First-principles data

HSE03 gives the (110) surface of PbSn4Se5 [I4/mmm] (9.0 Å film) an EA of 3.7 eV.
PBEsol predicts that Sb on the Nb site (SbNb) (next to 2 C and 4 N) in orthorhombic Nb2WCN2 [Amm2, orthorhombic] (1 of 10 replaced) has a unit-cell edge length a of 2.875 Å, a unit-cell edge length b of 2.942 Å, a c-axis length of 15.28 Å, a ⟨d⟩ from the doped site to its 6 NNs of 2.387 Å and a lattice volume change on a per-atom basis of 1.595 %.
PET-OMat-S (machine-learned potential) predicts that orthorhombic TaNb2CN2 [Imm2, orthorhombic] has a formation energy of -0.9 eV/atom.
PBEsol gives Hg on the Al site (HgAl) (site 3 of 3) in rhombohedral GaAl3O6 [R3, rhombohedral] (1 of 12 replaced) (remark: doubtful: it includes the strain energy of another functional's geometry) a substitutional energy of 9.8 eV.
LDA gives cubic Pb4SeS3 [Pm-3m, cubic] (remark: doubtful: it includes the strain energy of another functional's geometry) a formation energy referenced to the Fm-3m phases of PbS and PbSe of 10.29 meV/atom.
PBE predicts that the (110) surface of bcc Fe [Im-3m] (16.0 Å film) has an average nearest-neighbor distance of 2.456 Å, an extent of the slab's atomic coordinates along the surface normal of 14.05 Å and a separation of the closest pair of atoms of 2.452 Å.
PBE predicts that the (010) orthorhombic HfTiN surface [Cmmm, orthorhombic] (d_slab = 15.0 Å) has an electronic density of states near the Fermi level (within about 0.2 eV) of 0.749 states/eV per atom.
rev-vdW-DF2 predicts that a neutral Mo-on-Te antisite in 2H-MoTe2 [P63/mmc] (under +1% of biaxial strain in the (0001) plane, 24-atom cell, Mo-rich) (remark: doubtful) has a defect formation energy of 3.8 eV.
WC gives the (10-10) hexagonal close-packed Al surface (d_slab = 12.3 Å) (remark: doubtful: it includes the strain energy of another functional's geometry) a surface energy σ of 0.9 J/m^2. In experiments on Al (Fm-3m), the mean surface energy is 0.98 J/m² (solid-vapor surface).
PET-OMat-S (machine-learned potential) gives a neutral As-on-Zn antisite in KZnAs [P63/mmc] (24-atom cell, from the pure elements) a defect formation energy of 1.2 eV.
PBEsol gives monoclinic NaSbTeSe [P2/m, monoclinic] a volume of 28 A^3/atom.
PET-OMAD-S (machine-learned potential) gives trigonal In2PSb [P3m1, trigonal] a volume of 30 A^3/atom.
HSE06@PBE predicts that the (100) tetragonal Pb2SSe surface [P4/nmm, tetragonal] (d_slab = 6.4 Å) has an EA of 3.8 eV.
PET-MAD-S 1.6 (machine-learned potential) gives a neutral vacant S site (VS) (site 1 of 6) in trigonal HfNbSnS6 [P3m1, trigonal] (36-atom cell, μi = μi(pure element)) (remark: doubtful: it includes the strain energy of another functional's geometry) a defect formation energy of 1.9 eV.
HSE06 predicts that a sheet of AlGa3N4 (remark: doubtful: it includes the strain energy of another functional's geometry) has a mixing energy relative to isostructural AlN and GaN sheets of 2.005 meV/atom.
PBEsol gives neutral Pt on the Co site (PtCo) in L10 CoPt (32-atom supercell) an average displacement of first-nearest-neighbor atoms away from the defect site of 0.043 Å and a maximum host-atom displacement of 0.053 Å.
SevenNet-l3i5 (machine-learned potential) gives the (010) orthorhombic SiGe surface [Pmm2, orthorhombic] (film thickness: 13.9 Å, termination: H) a surface energy γ relative to the bulk crystal and gas-phase H2 of 0.296 J/m^2.
PBE gives a slab model of the (010) surface of HfTiSi2 (approximately 10 Å thick, indexed in the unit cell of the ordered structure) a workfunction of 3.9 eV.
revPBE gives tetragonal Na6AsPSe8 [P-4, tetragonal] a volume of 27 A^3/atom.
PBE+U gives P on the O site (PO) in tetragonal K2NiO2 [I4/mmm, tetragonal] ((001)-oriented, in-plane biaxial strain of -1%, 1 of 10 sites doped) a calculated gap between the highest occupied and lowest unoccupied levels of 0.000 eV.
PBE gives a neutral H interstitial in Mg5Zn2O7 [C2/m] (42-atom cell) a maximum host-atom displacement of 0.347 Å.
PET-OMat-S (machine-learned potential) predicts that L12-ordered AgAu3 has a volume of 18 A^3/atom.
LDA predicts that the (11-20) surface of PbCdSSe [R3m] (6.1 Å film) has a calculated bandgap of 1.4 eV.
HSE06 predicts that the (001) TiO2-II surface [Pbcn, orthorhombic] (d_slab = 4.9 Å) has an EA of 4.0 eV. In experiments on TiO2 (phase not stated), the electron affinity is 4.2 eV (approximate, solar cell photoanode).